PET-OMAD-S (machine-learned potential) gives AlWN2 (P3m1, no. 156) an incompressibility of 244 GPa.

DFT (r2SCAN) gives a neutral Kr interstitial in Zr2S (P63/mmc) (24-atom cell, S-rich) an E_form of 7.7 eV.

DFT (PBEsol) predicts that TlSrO2Br (P2_1/m, no. 11) has a calculated energy gap of 1.8 eV.

hybrid DFT (HSE06) gives GaAlAu4Y6 (I4/mmm, no. 139) a DOS within ~0.4 eV of EF of 0.431 states/eV per atom, a shear modulus (VRH average) of 38.24 GPa, a polycrystalline Young's modulus (Hill) of 98.76 GPa, a maximum zone-centre phonon frequency ω_max of the modelled cell of 257.3 cm^-1, a mixing energy relative to Y3Au2Al and Y3Au2Ga in the P4/mmm structure of 2.490 meV atom⁻¹ and a VRH Poisson's ratio of 0.291.